Relaxed structures from a DFT study of P on Si's site next to Ti on Si's site in Si3N4 (P63/m)

They can include metastable forms, forms that only their symmetry keeps from distorting, and reference structures, such as a clean host or a free molecule. Many lattices were held, and may come from another functional. Learned potentials proposed many of the starting structures, and made any amorphous part.

A supercell with the defect (96 N, 1 P, 70 Si and 1 Ti atoms, charge -2, net moment 1 μB), relaxed in HSE06:
168
Lattice="0 -13.173 0 11.4082 -6.5865 0 -3.8027 6.5865 11.6245" pbc="T T T"
P 6.663 -13.903 0.606
N 8.809 -15.507 0.662
Si 10.072 -14.336 0.703
N 5.236 -12.913 0.704
N 1.368 -11.197 0.728
N 8.983 -11.178 0.716
Si -0.214 -10.495 0.726
Si 7.387 -10.488 0.714
N 0.041 -8.787 0.726
N 7.588 -8.769 0.715
N 4.814 -8.743 0.723
Si 1.609 -8.095 0.727
Si 9.18 -8.112 0.724
Si 6.216 -7.726 0.724
N 1.36 -6.388 0.716
N 9.018 -6.384 0.726
N 5.173 -4.645 0.721
Si 3.591 -3.868 0.741
N 0.934 -2.126 0.738
N 3.718 -2.249 0.784
Si 2.463 -1.213 0.754
N 6.526 -14.971 1.87
Si 7.926 -15.875 2.135
N 3.779 -10.956 2.145
N 10.4 -17.6 2.186
N 2.352 -13.375 2.192
N 9.982 -13.395 2.167
Si 5.169 -11.981 2.186
Si 2.201 -11.668 2.179
Si 9.797 -11.662 2.171
N 6.579 -10.951 2.169
Si 4.007 -9.252 2.173
N 9.974 -8.583 2.183
N 2.438 -8.523 2.186
N 6.19 -6.78 2.184
Si 1.355 -5.449 2.178
Si 8.993 -5.444 2.184
Si 6.012 -5.045 2.163
N 2.794 -4.536 2.178
N -0.022 -4.398 2.182
N 7.618 -4.403 2.18
Si 0.164 -2.67 2.171
Ti 5.406 -14.853 3.453
N 8.68 -15.404 3.644
Si 10.034 -14.338 3.635
N 5.22 -12.875 3.615
N 1.382 -11.187 3.637
N 8.96 -11.218 3.632
Si -0.206 -10.503 3.638
Si 7.377 -10.495 3.635
N 0.007 -8.79 3.632
N 4.813 -8.756 3.628
N 7.586 -8.775 3.648
Si 1.588 -8.106 3.64
Si 9.178 -8.116 3.641
Si 6.213 -7.731 3.631
N 1.349 -6.395 3.642
N 9.028 -6.39 3.638
N 5.198 -4.526 3.619
Si 3.523 -3.959 3.627
N 0.904 -2.137 3.631
Si 2.353 -1.17 3.628
N 3.588 -2.295 3.695
Si 5.185 -12.02 5.065
Si 2.212 -11.654 5.087
N 3.796 -10.968 5.1
N 6.582 -10.974 5.099
Si 4.008 -9.262 5.081
N 2.431 -8.54 5.093
N -1.415 -6.8 5.092
N 6.178 -6.769 5.074
Si 1.351 -5.454 5.098
Si 8.999 -5.439 5.088
Si -1.608 -5.076 5.086
Si 6.024 -5.027 5.076
N 2.784 -4.501 5.108
N -0.019 -4.397 5.094
N 7.629 -4.406 5.087
Si 0.178 -2.677 5.086
Si 7.831 -2.681 5.105
N -1.412 -1.987 5.103
N 2.355 -0.202 5.088
N -1.001 2.158 5.094
N 6.288 -2.014 5.202
N 5.203 -12.963 6.537
N 1.381 -11.192 6.545
N 8.974 -11.207 6.545
Si -0.206 -10.5 6.549
Si 7.39 -10.492 6.543
N 0.014 -8.787 6.542
N 4.819 -8.749 6.524
Si 6.215 -7.724 6.527
N 9.021 -6.379 6.546
N 5.179 -4.615 6.537
Si 3.589 -3.916 6.529
N 1.013 -2.181 6.53
Si 5.411 -1.525 6.546
Si 2.425 -1.158 6.527
N 8.673 -15.378 6.563
N 7.593 -8.77 6.554
Si 1.6 -8.11 6.56
Si 9.184 -8.104 6.551
Si -1.365 -7.748 6.555
N 1.375 -6.393 6.556
N 3.802 -2.2 6.559
Si 5.183 -12.02 7.982
N 3.806 -10.973 7.985
N 6.592 -11.004 7.993
Si 4.024 -9.258 7.979
N 2.446 -8.533 8.013
N -1.401 -6.797 8.007
N 6.201 -6.782 7.983
Si 1.374 -5.431 7.995
Si -1.592 -5.074 7.998
Si 6.017 -5.054 7.987
N -0.005 -4.386 7.99
N 2.781 -4.415 7.985
N 7.608 -4.382 7.993
Si 0.212 -2.674 7.986
Si 7.827 -2.662 8.004
N -1.372 -1.965 7.994
N 6.241 -1.959 8.02
N 2.385 -0.202 7.985
Si -2.418 1.166 7.996
Si 2.216 1.527 7.993
N -1.007 2.173 8.003
Si 7.398 -10.502 9.444
N 4.908 -8.82 9.394
N 7.629 -8.786 9.448
Si 6.254 -7.742 9.427
N -2.427 -4.619 9.446
N 5.172 -4.617 9.439
Si 3.59 -3.901 9.431
N 1.018 -2.168 9.437
N 3.8 -2.187 9.433
Si -2.201 -1.51 9.447
Si 5.392 -1.517 9.447
Si 2.423 -1.148 9.437
N -2.41 0.207 9.438
N 5.209 0.208 9.44
N 1.39 1.985 9.446
N 0.031 -8.778 9.454
Si 1.62 -8.078 9.499
Si -1.359 -7.743 9.48
N 1.389 -6.354 9.453
Si -0.204 2.681 9.468
N -2.772 4.411 9.462
Si 4.1 -9.304 10.85
Si 5.19 -12.028 10.894
N 3.806 -10.995 10.878
N 6.601 -11.02 10.893
N 2.613 -8.408 10.857
N -1.415 -6.793 10.918
N 6.209 -6.792 10.88
Si 1.352 -5.38 10.888
Si -1.606 -5.085 10.908
Si 6.012 -5.063 10.893
N -0.027 -4.365 10.893
N 2.767 -4.366 10.876
N 7.601 -4.385 10.891
Si 0.211 -2.658 10.894
Si 7.807 -2.661 10.912
N 6.208 -1.975 10.896
N -1.358 -1.938 10.896
N 2.393 -0.203 10.889
Si -2.423 1.162 10.896
Si 2.203 1.526 10.906
N -1.005 2.13 10.893
